Relaxed structures from a DFT study of a Ga vacancy near the interface of pseudomorphic Al0.5Ga0.5N on GaN(0001)

They can include metastable forms and reference structures, such as a clean host or a free molecule. Learned potentials proposed many of the starting structures, and made any amorphous part.

A periodic cell (Al40Ga119N160, charge +1), relaxed in r2SCAN:
319
Lattice="12.7344 0 0 0 11.0283 0 0 0 25.6158" pbc="T T T"
N 11.139 10.095 0.65
N 3.174 1.842 0.688
N 6.369 1.845 0.737
N 0.001 1.855 0.707
N 9.543 1.853 0.664
N 1.59 4.606 0.672
N 4.773 4.604 0.727
N 7.947 4.605 0.673
N 11.142 4.618 0.705
N 0.003 7.362 0.672
N 3.183 7.364 0.728
N 6.362 7.361 0.683
N 9.545 7.362 0.718
N 1.592 10.129 0.73
N 4.773 10.115 0.681
N 7.959 10.126 0.734
Ga 4.766 0.921 1.332
Ga 7.972 0.939 1.346
Ga 11.136 0.905 1.257
Ga 3.172 3.681 1.328
Ga 6.367 3.689 1.343
Ga 9.547 3.697 1.302
Ga 12.732 3.7 1.319
Ga 1.585 6.439 1.331
Ga 4.776 6.445 1.345
Ga 7.95 6.438 1.327
Ga 11.147 6.457 1.329
Ga 3.186 9.205 1.345
Ga 6.359 9.196 1.332
Ga 9.555 9.199 1.333
Ga 12.73 9.196 1.321
Ga 1.583 0.939 1.353
N 11.134 0.872 3.188
N 4.771 0.92 3.293
N 1.547 0.953 3.339
N 7.994 0.95 3.34
N 3.17 3.684 3.286
N 6.362 3.683 3.307
N 9.558 3.71 3.26
N 12.717 3.704 3.273
N 1.588 6.436 3.297
N 4.772 6.441 3.305
N 7.954 6.434 3.294
N 11.144 6.474 3.282
N 0.001 9.199 3.282
N 3.183 9.205 3.301
N 6.37 9.199 3.301
N 9.547 9.196 3.296
Ga 9.633 1.868 3.84
Ga 3.167 1.843 3.949
Ga 6.364 1.844 3.915
Ga 12.641 1.858 3.86
Ga 1.579 4.594 3.921
Ga 4.76 4.596 3.931
Ga 7.961 4.594 3.916
Ga 11.14 4.647 3.915
Ga 0.006 7.37 3.927
Ga 3.176 7.363 3.93
Ga 6.366 7.353 3.925
Ga 9.543 7.36 3.92
Ga 4.774 10.114 3.931
Ga 7.966 10.121 3.909
Ga 11.145 10.103 3.903
Ga 1.585 10.134 3.951
N 10.245 2.086 5.713
N 11.929 2.105 5.702
N 3.315 1.915 5.835
N 1.603 9.964 5.847
N 6.396 1.84 5.886
N 1.551 4.557 5.885
N 4.767 4.589 5.893
N 7.978 4.56 5.884
N 11.135 4.768 5.87
N 3.187 7.331 5.892
N 6.372 7.328 5.888
N 0.016 7.357 5.886
N 9.522 7.367 5.883
N 11.147 10.028 5.879
N 4.791 10.098 5.895
N 7.969 10.097 5.886
Ga 4.722 0.902 6.535
Ga 3.149 3.657 6.54
Ga 6.366 3.681 6.532
Ga 9.632 3.772 6.517
Ga 12.637 3.753 6.522
Ga 1.588 6.416 6.522
Ga 4.772 6.423 6.534
Ga 7.963 6.414 6.524
Ga 11.137 6.526 6.544
Ga 6.348 9.146 6.532
Ga 0.04 9.176 6.548
Ga 3.186 9.196 6.538
Ga 9.542 9.162 6.546
Ga 7.73 0.768 6.633
Ga 11.201 0.685 6.691
N 4.788 0.908 8.483
N 7.966 0.91 8.498
N 3.182 3.674 8.486
N 6.367 3.67 8.484
N 9.558 3.668 8.464
N 12.716 3.669 8.468
N 1.591 6.419 8.478
N 4.779 6.427 8.486
N 7.961 6.421 8.479
N 11.14 6.443 8.497
N 0 9.174 8.496
N 3.192 9.175 8.49
N 6.377 9.183 8.483
N 9.553 9.181 8.498
N 1.588 0.908 8.648
N 11.144 0.873 8.559
Ga 0.015 1.837 9.124
Ga 3.178 1.827 9.098
Ga 6.348 1.848 9.145
Ga 9.563 1.847 9.129
Ga 1.587 4.582 9.116
Ga 4.769 4.59 9.124
Ga 7.961 4.587 9.119
Ga 11.141 4.601 9.132
Ga 0.01 7.34 9.135
Ga 3.181 7.339 9.124
Ga 6.37 7.339 9.126
Ga 9.544 7.338 9.14
Ga 1.597 10.104 9.111
Ga 4.776 10.1 9.127
Ga 7.965 10.076 9.156
Ga 11.152 10.057 9.185
N 3.197 1.836 11.077
N 6.369 1.83 11.084
N 9.55 1.834 11.07
N 12.723 1.838 11.092
N 1.59 4.587 11.069
N 4.776 4.588 11.078
N 7.963 4.588 11.069
N 11.137 4.59 11.08
N 0.004 7.342 11.082
N 3.183 7.339 11.078
N 6.372 7.346 11.074
N 9.545 7.344 11.089
N 1.591 10.088 11.091
N 4.781 10.102 11.076
N 7.959 10.101 11.092
N 11.145 10.092 11.112
Ga 1.596 0.912 11.694
Ga 4.773 0.909 11.725
Ga 7.962 0.915 11.721
Ga 11.14 0.912 11.73
Ga 0 3.676 11.717
Ga 3.182 3.67 11.718
Ga 6.368 3.674 11.715
Ga 9.548 3.671 11.727
Ga 1.593 6.421 11.724
Ga 4.777 6.427 11.712
Ga 7.955 6.422 11.727
Ga 11.144 6.429 11.719
Ga 0.008 9.173 11.741
Ga 3.188 9.179 11.713
Ga 6.362 9.179 11.73
Ga 9.549 9.177 11.736
N 1.624 0.933 13.653
N 4.746 0.896 13.685
N 7.991 0.933 13.664
N 11.11 0.897 13.688
N 0.031 3.692 13.664
N 3.153 3.655 13.682
N 6.399 3.69 13.661
N 9.519 3.653 13.685
N 1.562 6.41 13.686
N 4.808 6.447 13.66
N 7.927 6.409 13.687
N 11.174 6.447 13.665
N 3.217 9.203 13.662
N 6.337 9.167 13.688
N 9.58 9.202 13.676
N 12.705 9.166 13.697
Ga 0.004 1.834 14.28
Al 3.183 1.834 14.265
Ga 6.368 1.836 14.285
Al 9.551 1.835 14.275
Al 1.593 4.591 14.271
Ga 4.776 4.592 14.282
Al 7.959 4.59 14.273
Ga 11.143 4.592 14.286
Al 0.002 7.345 14.275
Ga 3.186 7.348 14.283
Al 6.367 7.347 14.273
Ga 9.551 7.345 14.29
Ga 1.597 10.108 14.282
Al 4.776 10.104 14.271
Ga 7.958 10.106 14.29
Al 11.143 10.105 14.275
N 3.151 1.817 16.159
N 9.517 1.817 16.165
N 0.03 1.853 16.236
N 6.396 1.854 16.238
N 1.559 4.574 16.162
N 4.805 4.611 16.236
N 7.925 4.574 16.164
N 11.171 4.61 16.239
N 6.334 7.331 16.164
N 12.702 7.33 16.166
N 3.213 7.367 16.238
N 9.579 7.367 16.242
N 1.623 10.126 16.237
N 4.743 10.088 16.163
N 7.987 10.126 16.242
N 11.11 10.089 16.166
Al 1.597 0.921 16.803
Ga 4.766 0.913 16.809
Al 7.962 0.921 16.807
Ga 11.135 0.913 16.81
Al 0.005 3.677 16.804
Ga 3.176 3.669 16.808
Al 6.37 3.677 16.805
Ga 9.542 3.67 16.811
Ga 1.585 6.426 16.81
Al 4.779 6.434 16.805
Ga 7.949 6.426 16.811
Al 11.147 6.434 16.806
Al 3.188 9.191 16.804
Ga 6.358 9.184 16.811
Al 9.555 9.192 16.806
Ga 12.728 9.184 16.809
N 1.627 0.941 18.695
N 7.992 0.941 18.698
N 0.035 3.697 18.696
N 6.4 3.697 18.697
N 4.81 6.454 18.697
N 11.177 6.455 18.697
N 3.219 9.211 18.696
N 9.584 9.212 18.697
N 4.742 0.901 18.766
N 11.11 0.902 18.767
N 3.152 3.658 18.765
N 9.517 3.659 18.767
N 1.56 6.416 18.766
N 7.925 6.416 18.767
N 6.333 9.173 18.767
N 12.703 9.173 18.765
Ga 0.008 1.844 19.334
Al 3.179 1.837 19.334
Ga 6.373 1.844 19.336
Al 9.545 1.837 19.335
Al 1.588 4.594 19.333
Ga 4.782 4.601 19.337
Al 7.952 4.594 19.335
Ga 11.15 4.601 19.334
Ga 3.191 7.358 19.336
Al 6.361 7.351 19.336
Ga 9.557 7.358 19.334
Al 12.73 7.351 19.332
Ga 1.6 10.115 19.334
Al 4.77 10.108 19.337
Ga 7.965 10.115 19.335
Al 11.138 10.108 19.334
N 3.149 1.821 21.226
N 9.513 1.821 21.227
N 1.558 4.579 21.225
N 7.92 4.578 21.227
N 6.329 7.336 21.228
N 12.7 7.335 21.223
N 4.739 10.094 21.229
N 11.106 10.092 21.226
N 0.031 1.86 21.295
N 6.396 1.86 21.297
N 4.805 4.617 21.298
N 11.173 4.618 21.294
N 3.215 7.375 21.297
N 9.579 7.374 21.294
N 1.624 10.132 21.294
N 7.987 10.132 21.295
Al 1.597 0.926 21.86
Ga 4.765 0.918 21.866
Al 7.96 0.925 21.862
Ga 11.133 0.918 21.857
Al 0.004 3.684 21.858
Ga 3.174 3.674 21.863
Al 6.369 3.682 21.865
Ga 9.54 3.677 21.857
Ga 1.583 6.433 21.859
Al 4.778 6.44 21.866
Ga 7.947 6.433 21.861
Al 11.146 6.443 21.858
Al 3.187 9.198 21.865
Ga 6.357 9.19 21.865
Al 9.551 9.197 21.859
Ga 12.728 9.189 21.856
N 1.629 0.947 23.756
N 4.739 0.906 23.829
N 7.99 0.946 23.758
N 11.107 0.906 23.819
N 0.036 3.707 23.752
N 3.148 3.661 23.825
N 6.399 3.701 23.762
N 9.513 3.667 23.817
N 1.558 6.421 23.819
N 7.92 6.421 23.821
N 4.809 6.46 23.763
N 11.177 6.467 23.753
N 3.218 9.219 23.763
N 6.332 9.178 23.827
N 9.579 9.217 23.753
N 12.705 9.177 23.815
Al 3.178 1.842 24.398
Ga 6.371 1.846 24.39
Al 9.543 1.847 24.38
Ga 0.008 1.851 24.369
Al 1.589 4.603 24.388
Ga 4.777 4.604 24.386
Al 7.951 4.602 24.388
Ga 11.146 4.611 24.369
Al -0.001 7.359 24.387
Ga 3.186 7.363 24.387
Al 6.362 7.358 24.396
Ga 9.551 7.362 24.378
Ga 1.596 10.123 24.385
Al 4.771 10.114 24.396
Ga 7.962 10.121 24.387
Al 11.139 10.106 24.373

A periodic cell (Al40Ga119N160, charge +1), relaxed in r2SCAN:
319
Lattice="12.7344 0 0 0 11.0283 0 0 0 25.6158" pbc="T T T"
N 3.177 1.839 0.68
N 6.364 1.841 0.729
N 9.543 1.838 0.681
N 12.732 1.84 0.724
N 1.587 4.598 0.678
N 4.774 4.598 0.729
N 7.953 4.594 0.684
N 11.14 4.597 0.726
N 3.182 7.355 0.728
N 6.362 7.352 0.683
N 9.549 7.353 0.727
N 12.729 7.352 0.681
N 1.589 10.112 0.724
N 4.771 10.109 0.679
N 7.956 10.111 0.727
N 11.134 10.107 0.674
Ga 1.593 0.924 1.338
Ga 4.765 0.916 1.329
Ga 7.96 0.921 1.345
Ga 11.132 0.913 1.325
Ga 0.004 3.682 1.339
Ga 3.173 3.675 1.33
Ga 6.369 3.68 1.348
Ga 9.543 3.673 1.334
Ga 1.583 6.434 1.334
Ga 4.777 6.439 1.347
Ga 7.95 6.43 1.334
Ga 11.145 6.437 1.345
Ga 3.186 9.197 1.341
Ga 6.358 9.188 1.333
Ga 9.552 9.193 1.344
Ga 12.722 9.19 1.326
N 1.585 0.922 3.303
N 4.767 0.916 3.291
N 7.954 0.92 3.304
N 11.13 0.912 3.283
N 0.002 3.684 3.293
N 3.174 3.678 3.29
N 6.362 3.678 3.308
N 9.546 3.675 3.298
N 1.586 6.439 3.299
N 4.771 6.437 3.306
N 7.952 6.43 3.297
N 11.142 6.435 3.304
N 3.184 9.196 3.297
N 6.359 9.189 3.297
N 9.544 9.188 3.303
N 12.722 9.191 3.285
Ga 6.356 1.838 3.931
Ga 9.548 1.837 3.932
Ga 12.723 1.838 3.936
Ga 1.589 4.601 3.933
Ga 4.765 4.594 3.933
Ga 7.955 4.595 3.934
Ga 11.141 4.593 3.93
Ga 9.544 7.349 3.93
Ga 3.177 7.36 3.934
Ga 6.364 7.352 3.936
Ga 12.73 7.36 3.935
Ga 1.58 10.115 3.942
Ga 4.772 10.111 3.937
Ga 7.952 10.108 3.931
Ga 11.135 10.108 3.929
Ga 3.17 1.838 3.95
N 3.345 1.933 5.844
N 12.568 1.929 5.828
N 1.587 9.934 5.835
N 6.377 1.839 5.891
N 9.534 1.836 5.89
N 1.596 4.609 5.893
N 4.782 4.615 5.893
N 7.96 4.593 5.893
N 11.141 4.599 5.889
N 9.545 7.347 5.89
N 12.724 7.343 5.893
N 3.188 7.358 5.893
N 6.371 7.353 5.893
N 4.784 10.109 5.895
N 7.957 10.104 5.89
N 11.132 10.103 5.89
Ga 4.768 0.905 6.547
Ga 7.959 0.902 6.539
Ga 11.151 0.902 6.538
Ga 0.022 3.676 6.54
Ga 3.177 3.685 6.543
Ga 6.367 3.676 6.532
Ga 9.555 3.672 6.53
Ga 1.593 6.447 6.532
Ga 4.784 6.447 6.54
Ga 7.959 6.431 6.533
Ga 11.136 6.438 6.537
Ga 3.191 9.217 6.545
Ga 6.371 9.188 6.534
Ga 9.546 9.185 6.532
Ga 12.726 9.203 6.54
N 4.788 0.917 8.492
N 7.961 0.915 8.488
N 11.137 0.916 8.484
N 0.001 3.686 8.488
N 3.189 3.688 8.489
N 6.369 3.676 8.485
N 9.553 3.675 8.481
N 1.594 6.437 8.484
N 4.78 6.437 8.489
N 7.96 6.433 8.484
N 11.14 6.435 8.487
N 3.192 9.187 8.492
N 6.369 9.19 8.486
N 9.55 9.189 8.486
N 12.729 9.187 8.487
N 1.602 0.921 8.677
Ga 3.197 1.846 9.105
Ga 6.373 1.84 9.128
Ga 9.551 1.84 9.123
Ga 12.729 1.842 9.096
Ga 1.595 4.6 9.126
Ga 4.781 4.599 9.128
Ga 7.962 4.596 9.122
Ga 11.14 4.597 9.125
Ga 0 7.351 9.124
Ga 3.185 7.35 9.129
Ga 6.372 7.355 9.127
Ga 9.548 7.352 9.128
Ga 1.592 10.102 9.105
Ga 4.781 10.109 9.131
Ga 7.959 10.107 9.129
Ga 11.142 10.108 9.126
N 3.198 1.846 11.083
N 6.371 1.838 11.081
N 9.553 1.84 11.073
N 12.728 1.841 11.079
N 1.597 4.599 11.076
N 4.779 4.597 11.081
N 7.964 4.596 11.073
N 11.14 4.595 11.078
N 3.185 7.349 11.081
N 0.002 7.351 11.074
N 6.373 7.354 11.076
N 9.549 7.351 11.081
N 1.592 10.098 11.086
N 4.782 10.11 11.08
N 7.959 10.108 11.082
N 11.145 10.11 11.075
Ga 1.596 0.92 11.692
Ga 4.782 0.918 11.723
Ga 7.964 0.919 11.713
Ga 11.139 0.917 11.719
Ga 0.002 3.682 11.708
Ga 3.187 3.683 11.722
Ga 6.372 3.678 11.713
Ga 9.55 3.675 11.722
Ga 1.591 6.435 11.723
Ga 4.781 6.436 11.713
Ga 7.959 6.431 11.723
Ga 11.143 6.434 11.712
Ga 3.19 9.188 11.712
Ga 6.37 9.188 11.726
Ga 9.552 9.19 11.713
Ga 12.73 9.185 11.721
N 1.625 0.938 13.651
N 4.747 0.902 13.686
N 7.992 0.938 13.662
N 11.113 0.902 13.682
N 0.033 3.695 13.659
N 3.155 3.66 13.684
N 6.401 3.695 13.662
N 9.521 3.659 13.684
N 1.562 6.416 13.685
N 7.929 6.415 13.685
N 4.809 6.452 13.662
N 11.175 6.452 13.661
N 3.216 9.209 13.662
N 6.338 9.172 13.687
N 9.583 9.209 13.662
N 12.704 9.172 13.684
Ga 0.004 1.838 14.277
Al 3.184 1.838 14.264
Ga 6.372 1.841 14.282
Al 9.552 1.839 14.268
Al 1.593 4.596 14.267
Ga 4.78 4.597 14.282
Al 7.961 4.596 14.27
Ga 11.144 4.596 14.28
Al 0.001 7.352 14.269
Ga 3.186 7.352 14.282
Al 6.369 7.352 14.271
Ga 9.553 7.353 14.282
Ga 1.594 10.112 14.278
Al 4.778 10.109 14.269
Ga 7.962 10.111 14.283
Al 11.143 10.109 14.268
N 3.15 1.819 16.159
N 9.518 1.819 16.162
N 0.03 1.855 16.234
N 6.397 1.856 16.238
N 1.559 4.576 16.161
N 4.805 4.613 16.238
N 7.926 4.576 16.163
N 11.173 4.612 16.236
N 6.335 7.333 16.163
N 12.702 7.334 16.162
N 3.213 7.37 16.237
N 9.581 7.37 16.238
N 1.621 10.128 16.235
N 4.742 10.091 16.162
N 7.989 10.127 16.238
N 11.11 10.091 16.161
Al 1.596 0.922 16.802
Ga 4.767 0.915 16.808
Al 7.964 0.922 16.804
Ga 11.135 0.915 16.807
Al 0.004 3.679 16.802
Ga 3.176 3.672 16.807
Al 6.372 3.679 16.804
Ga 9.543 3.672 16.808
Ga 1.584 6.429 16.808
Al 4.78 6.437 16.804
Ga 7.951 6.429 16.809
Al 11.147 6.436 16.803
Al 3.188 9.194 16.803
Ga 6.359 9.186 16.809
Al 9.555 9.193 16.804
Ga 12.726 9.186 16.807
N 1.626 0.94 18.695
N 7.993 0.94 18.697
N 0.034 3.697 18.695
N 6.401 3.697 18.697
N 4.809 6.454 18.697
N 11.176 6.454 18.696
N 3.217 9.211 18.696
N 9.585 9.211 18.697
N 4.742 0.901 18.766
N 11.11 0.901 18.766
N 3.151 3.658 18.765
N 9.518 3.658 18.766
N 1.559 6.415 18.766
N 7.926 6.415 18.767
N 6.334 9.172 18.767
N 12.701 9.172 18.765
Ga 0.006 1.843 19.335
Al 3.178 1.836 19.334
Ga 6.374 1.843 19.335
Al 9.545 1.836 19.334
Al 1.586 4.593 19.334
Ga 4.782 4.6 19.335
Al 7.953 4.593 19.335
Ga 11.149 4.6 19.335
Ga 3.19 7.357 19.335
Al 6.362 7.35 19.335
Ga 9.557 7.357 19.335
Al 12.729 7.35 19.334
Ga 1.598 10.114 19.335
Al 4.77 10.107 19.334
Ga 7.965 10.114 19.335
Al 11.137 10.107 19.334
N 3.146 1.818 21.227
N 9.513 1.818 21.227
N 1.554 4.575 21.227
N 7.921 4.575 21.228
N 6.33 7.332 21.228
N 12.697 7.332 21.227
N 4.738 10.089 21.228
N 11.105 10.089 21.227
N 0.029 1.857 21.297
N 6.396 1.857 21.298
N 4.804 4.614 21.298
N 11.172 4.614 21.297
N 3.213 7.371 21.297
N 9.58 7.371 21.298
N 1.621 10.128 21.297
N 7.988 10.128 21.297
Al 1.594 0.922 21.863
Ga 4.764 0.915 21.862
Al 7.961 0.922 21.864
Ga 11.131 0.915 21.862
Al 0.002 3.68 21.864
Ga 3.173 3.672 21.862
Al 6.369 3.679 21.865
Ga 9.54 3.672 21.863
Ga 1.581 6.429 21.862
Al 4.777 6.437 21.865
Ga 7.948 6.428 21.864
Al 11.144 6.436 21.864
Al 3.186 9.194 21.864
Ga 6.356 9.186 21.863
Al 9.552 9.193 21.864
Ga 12.723 9.186 21.861
N 1.624 0.941 23.76
N 4.738 0.901 23.825
N 7.991 0.941 23.762
N 11.104 0.9 23.823
N 0.033 3.698 23.761
N 3.146 3.658 23.825
N 6.399 3.698 23.763
N 9.513 3.657 23.825
N 1.554 6.415 23.824
N 7.921 6.414 23.826
N 4.808 6.455 23.763
N 11.175 6.455 23.762
N 3.216 9.212 23.761
N 6.329 9.171 23.825
N 9.582 9.211 23.76
N 12.697 9.171 23.823
Ga 0.001 1.842 24.382
Al 3.177 1.838 24.392
Ga 6.368 1.842 24.386
Al 9.544 1.838 24.394
Al 1.586 4.596 24.392
Ga 4.777 4.599 24.387
Al 7.953 4.594 24.396
Ga 11.143 4.599 24.385
Ga 3.185 7.356 24.386
Al 6.361 7.352 24.396
Ga 9.552 7.355 24.387
Al 12.728 7.351 24.394
Ga 1.593 10.113 24.382
Al 4.769 10.109 24.393
Ga 7.96 10.112 24.386
Al 11.135 10.108 24.391

A periodic cell (Al40Ga119N160, charge +2, net moment 1 μB), relaxed in r2SCAN:
319
Lattice="12.7344 0 0 0 11.0283 0 0 0 25.6158" pbc="T T T"
N 3.17 1.808 0.709
N 9.555 1.813 0.706
N 1.589 4.564 0.703
N 4.769 4.566 0.745
N 7.956 4.573 0.691
N 11.151 4.566 0.745
N 3.186 7.329 0.733
N 6.363 7.332 0.689
N 9.553 7.334 0.734
N 12.73 7.327 0.687
N 1.593 10.077 0.731
N 4.769 10.095 0.705
N 7.96 10.093 0.741
N 11.144 10.095 0.704
N 0.012 1.81 0.755
N 6.362 1.815 0.752
Ga 1.596 0.871 1.347
Ga 3.175 3.643 1.348
Ga 9.543 3.653 1.339
Ga 1.586 6.407 1.323
Ga 4.782 6.411 1.341
Ga 7.953 6.411 1.331
Ga 11.144 6.41 1.341
Ga 3.185 9.166 1.34
Ga 6.362 9.168 1.333
Ga 9.554 9.173 1.346
Ga 12.73 9.16 1.327
Ga 4.76 0.901 1.353
Ga 7.963 0.903 1.358
Ga 11.146 0.901 1.353
Ga 0.007 3.648 1.361
Ga 6.373 3.659 1.351
N 7.96 0.907 3.328
N 3.167 3.619 3.344
N 6.368 3.653 3.315
N 9.548 3.651 3.307
N 1.589 6.401 3.287
N 4.779 6.396 3.304
N 7.956 6.413 3.299
N 11.14 6.396 3.304
N 12.73 9.148 3.304
N 3.185 9.15 3.313
N 6.359 9.174 3.304
N 9.556 9.176 3.312
N 1.592 0.812 3.35
N 4.734 0.912 3.355
N 11.177 0.911 3.355
N 0.013 3.621 3.352
Ga 0.067 1.786 3.947
Ga 6.355 1.822 3.94
Ga 9.56 1.822 3.944
Ga 1.591 4.583 3.934
Ga 4.775 4.561 3.927
Ga 7.959 4.578 3.933
Ga 11.139 4.561 3.928
Ga 3.188 7.305 3.912
Ga 6.366 7.331 3.924
Ga 9.55 7.33 3.92
Ga 12.728 7.306 3.916
Ga 4.769 10.085 3.925
Ga 7.957 10.09 3.929
Ga 11.148 10.085 3.925
Ga 3.113 1.787 3.953
Ga 1.589 10.003 3.988
N 6.3 1.818 5.906
N 9.615 1.817 5.908
N 1.591 4.625 5.89
N 4.758 4.564 5.892
N 7.958 4.576 5.895
N 11.158 4.563 5.892
N 3.183 7.331 5.87
N 6.361 7.345 5.883
N 9.555 7.344 5.881
N 12.733 7.331 5.872
N 4.705 10.102 5.883
N 7.958 10.101 5.89
N 11.212 10.103 5.883
N 0.346 1.791 6.077
N 2.834 1.792 6.079
Ga 0.108 9.183 6.439
Ga 3.077 9.181 6.441
Ga 7.957 0.908 6.525
Ga 6.361 3.667 6.536
Ga 9.555 3.667 6.536
Ga 4.776 6.433 6.521
Ga 7.958 6.427 6.521
Ga 11.139 6.432 6.521
Ga 1.591 6.455 6.52
Ga 6.349 9.182 6.518
Ga 9.568 9.181 6.518
Ga 4.72 0.869 6.566
Ga 11.197 0.869 6.566
Ga 0.031 3.754 6.566
Ga 3.151 3.755 6.566
N 1.59 1.356 6.683
N 1.59 1.109 8.111
N 0.015 9.231 8.405
N 3.167 9.231 8.408
N 4.767 0.94 8.482
N 7.957 0.937 8.472
N 11.149 0.94 8.482
N 3.183 3.741 8.489
N 6.363 3.695 8.484
N 9.552 3.695 8.482
N 12.732 3.74 8.491
N 1.591 6.467 8.466
N 4.773 6.464 8.471
N 7.958 6.45 8.472
N 11.142 6.464 8.471
N 6.36 9.212 8.464
N 9.556 9.211 8.466
Ga 1.59 10.114 9.028
Ga 3.218 1.913 9.073
Ga 6.375 1.861 9.123
Ga 9.541 1.862 9.12
Ga 12.697 1.911 9.076
Ga 1.592 4.65 9.145
Ga 4.792 4.637 9.133
Ga 7.959 4.617 9.121
Ga 11.121 4.637 9.133
Ga 0.001 7.382 9.099
Ga 3.18 7.38 9.102
Ga 6.372 7.374 9.114
Ga 9.544 7.373 9.117
Ga 4.772 10.121 9.102
Ga 7.957 10.125 9.113
Ga 11.146 10.121 9.102
N 0.012 1.858 11.014
N 3.168 1.86 11.008
N 0.003 7.388 11.044
N 3.177 7.385 11.05
N 4.773 10.129 11.043
N 11.147 10.129 11.043
N 1.588 10.166 10.977
N 6.361 1.856 11.067
N 9.554 1.858 11.061
N 1.593 4.628 11.073
N 4.772 4.618 11.074
N 7.96 4.615 11.066
N 11.139 4.618 11.074
N 6.368 7.373 11.059
N 9.547 7.37 11.065
N 7.955 10.126 11.061
Ga 1.592 0.95 11.692
Ga 4.767 0.936 11.698
Ga 7.959 0.935 11.707
Ga 11.144 0.936 11.698
Ga 0 3.701 11.7
Ga 3.18 3.699 11.711
Ga 6.369 3.697 11.711
Ga 9.546 3.695 11.722
Ga 1.588 6.468 11.716
Ga 4.774 6.463 11.706
Ga 7.956 6.451 11.719
Ga 11.144 6.463 11.706
Ga 0.002 9.222 11.692
Ga 3.179 9.224 11.68
Ga 6.364 9.207 11.712
Ga 9.55 9.209 11.701
N 1.622 0.954 13.629
N 7.989 0.952 13.649
N 0.031 3.705 13.641
N 4.802 6.47 13.649
N 11.176 6.47 13.648
N 3.206 9.23 13.626
N 9.584 9.225 13.645
N 4.737 0.918 13.656
N 11.116 0.918 13.656
N 3.151 3.668 13.664
N 6.397 3.709 13.653
N 9.519 3.673 13.676
N 1.56 6.433 13.669
N 7.927 6.431 13.676
N 6.332 9.188 13.669
N 12.71 9.194 13.65
Ga 0 1.853 14.276
Al 3.182 1.852 14.261
Ga 6.365 1.852 14.275
Al 9.551 1.851 14.261
Al 1.591 4.609 14.259
Ga 4.775 4.611 14.277
Al 7.958 4.609 14.268
Ga 11.144 4.611 14.276
Al 0.001 7.371 14.26
Ga 3.182 7.373 14.274
Al 6.365 7.367 14.265
Ga 9.552 7.368 14.278
Ga 1.592 10.128 14.274
Al 4.771 10.125 14.255
Ga 7.959 10.123 14.277
Al 11.145 10.125 14.256
N 4.738 10.098 16.148
N 11.111 10.098 16.148
N 3.148 1.826 16.151
N 9.519 1.825 16.153
N 0.03 1.862 16.227
N 6.394 1.861 16.228
N 1.558 4.585 16.15
N 4.802 4.62 16.229
N 7.925 4.583 16.159
N 11.173 4.62 16.229
N 6.332 7.341 16.156
N 12.701 7.345 16.151
N 3.212 7.381 16.227
N 9.58 7.377 16.231
N 1.62 10.136 16.225
N 7.987 10.133 16.23
Al 1.596 0.929 16.804
Ga 4.765 0.92 16.807
Al 7.963 0.928 16.801
Ga 11.134 0.92 16.807
Al 0.004 3.686 16.802
Ga 3.173 3.679 16.807
Al 6.37 3.685 16.802
Ga 9.542 3.678 16.808
Ga 1.582 6.437 16.805
Al 4.778 6.444 16.802
Ga 7.95 6.436 16.809
Al 11.147 6.444 16.802
Al 3.187 9.201 16.802
Ga 6.356 9.193 16.806
Al 9.555 9.2 16.801
Ga 12.725 9.194 16.808
N 1.625 0.939 18.696
N 7.993 0.94 18.695
N 0.034 3.696 18.695
N 6.4 3.696 18.696
N 4.808 6.454 18.695
N 11.177 6.454 18.695
N 3.217 9.211 18.695
N 9.585 9.212 18.695
N 4.742 0.9 18.765
N 11.11 0.9 18.765
N 3.15 3.657 18.765
N 9.518 3.657 18.766
N 1.559 6.414 18.764
N 7.926 6.415 18.767
N 6.333 9.173 18.765
N 12.702 9.172 18.766
Ga 0.006 1.842 19.339
Al 3.178 1.834 19.338
Ga 6.373 1.842 19.339
Al 9.545 1.834 19.338
Al 1.586 4.591 19.337
Ga 4.782 4.598 19.338
Al 7.953 4.591 19.337
Ga 11.149 4.598 19.338
Al 6.361 7.349 19.337
Al 12.729 7.348 19.337
Ga 3.19 7.356 19.338
Ga 9.558 7.357 19.337
Ga 1.598 10.113 19.339
Al 4.77 10.106 19.338
Ga 7.965 10.114 19.338
Al 11.137 10.106 19.338
N 3.147 1.81 21.234
N 9.515 1.809 21.234
N 1.555 4.566 21.233
N 7.923 4.566 21.234
N 6.33 7.325 21.233
N 12.698 7.324 21.233
N 4.739 10.083 21.233
N 11.106 10.083 21.233
N 0.031 1.848 21.304
N 6.397 1.848 21.305
N 4.805 4.604 21.304
N 11.174 4.604 21.304
N 3.214 7.362 21.303
N 9.582 7.364 21.303
N 1.622 10.12 21.305
N 7.989 10.121 21.304
Al 1.595 0.913 21.871
Ga 4.766 0.906 21.87
Al 7.962 0.914 21.873
Ga 11.133 0.907 21.87
Al 0.004 3.669 21.872
Ga 3.174 3.662 21.87
Al 6.37 3.669 21.872
Ga 9.541 3.662 21.87
Ga 1.582 6.418 21.867
Al 4.779 6.426 21.869
Ga 7.949 6.42 21.866
Al 11.145 6.426 21.869
Al 3.188 9.184 21.869
Ga 6.357 9.178 21.869
Al 9.554 9.185 21.871
Ga 12.723 9.177 21.866
N 1.626 0.924 23.775
N 4.739 0.886 23.84
N 7.994 0.928 23.777
N 11.11 0.886 23.84
N 3.147 3.638 23.839
N 9.517 3.64 23.838
N 0.036 3.678 23.775
N 6.401 3.68 23.775
N 1.557 6.394 23.836
N 4.811 6.436 23.771
N 7.924 6.399 23.832
N 11.177 6.436 23.77
N 3.221 9.196 23.771
N 6.331 9.158 23.837
N 9.587 9.199 23.773
N 12.697 9.155 23.834
Ga 0.006 1.823 24.397
Al 3.178 1.819 24.406
Ga 6.369 1.825 24.399
Al 9.549 1.821 24.408
Al 1.589 4.574 24.405
Ga 4.777 4.579 24.394
Al 7.956 4.578 24.4
Ga 11.148 4.579 24.394
Ga 3.189 7.338 24.386
Al 6.364 7.336 24.398
Ga 9.554 7.34 24.388
Al 12.73 7.333 24.396
Ga 1.595 10.092 24.383
Al 4.772 10.095 24.405
Ga 7.963 10.099 24.393
Al 11.14 10.095 24.405
